Calculated properties

When MnNbRh2 in P4/mmm is calculated with PBEsol, the C13 is 197.0 GPa, the C33 is 296.2 GPa, the C44 is 119.5 GPa, the largest local spin magnetic moment μ_spin is 3.452 Bohr magnetons, the isotropic Poisson ratio (VRH) is 0.335 and the aggregate compressional wave velocity VP is 5.657 km/s.

When RbK4CuBi2 in R-3m is calculated with r2SCAN, the C13 is 4.33 GPa, the C33 is 39.28 GPa, the C44 is 0.69 GPa and the isotropic Poisson ratio (VRH) is 0.372.

When Pb4CdS5 in I4 is calculated with PBEsol, the C13 is 19.67 GPa, the C33 is 112.1 GPa, the C44 is 17.12 GPa, the isotropic Poisson ratio (VRH) is 0.296, the aggregate compressional wave velocity VP is 3.537 km/s and the aggregate shear-wave velocity VS is 1.902 km/s.

When PbGeSO6 in P312 is calculated with PBEsol, the C13 is 67.90 GPa, the C33 is 169.6 GPa, the C44 is 47.31 GPa, the isotropic Poisson ratio (VRH) is 0.300, the aggregate compressional wave velocity VP is 5.827 km/s and the aggregate shear-wave velocity VS is 3.113 km/s.

We ran PBEsol on La2Rh4FeSb3 in P-4m2 (on the lattice of La2Rh4FeAs3) and found that its C13 is 223.5 GPa, its C33 is 329.5 GPa, its C44 is 69.07 GPa, its largest local spin magnetic moment μ_spin is 2.650 Bohr magnetons, its isotropic Poisson ratio (VRH) is 0.385 and its aggregate compressional wave velocity VP is 5.516 km/s.

When Mg2Pt9Ir in P4/mmm is calculated with PBEsol, the C13 is 190.8 GPa, the C33 is 332.7 GPa, the C44 is 116.4 GPa, the isotropic Poisson ratio (VRH) is 0.323, the aggregate compressional wave velocity VP is 4.447 km/s and the aggregate shear-wave velocity VS is 2.275 km/s.

We ran rVV10 on Fe2Ga2O5 in P-3m1 and found that its C13 is 63.76 GPa, its C33 is 103.3 GPa, its C44 is 41.03 GPa, its largest local spin magnetic moment μ_spin is 3.601 Bohr magnetons and its isotropic Poisson ratio (VRH) is 0.314.

We ran r2SCAN on Lu2SnSe in R-3m and found that its C13 is 46.22 GPa, its C33 is 109.6 GPa, its C44 is 56.42 GPa, its isotropic Poisson ratio (VRH) is 0.258, its aggregate compressional wave velocity VP is 3.533 km/s and its aggregate shear-wave velocity VS is 2.019 km/s.